Computed values

crystal & space group & theory & remark & energy of mixing ΔE$_{mix}$ (reference states: ScZr$_{3}$N$_{4}$ and ScHf$_{3}$N$_{4}$, both in space group Pm$\bar{3}$m) [meV atom⁻¹] \\
\hline
Sc$_{2}$Hf$_{3}$Zr$_{3}$N$_{8}$ & No. 69 & HSE06 & doubtful: it includes the strain energy of another functional's geometry & -1.709 \\